DFT results

Within DD-RSH-CAM, interstitial oxygen (O_i) in monoclinic As2Se3 (space group P2_1/c, monoclinic) (remark: the guest may have taken a host atom's site) is found to have a nearest-neighbor O-As distance (charge state +2) of 1.78 Å.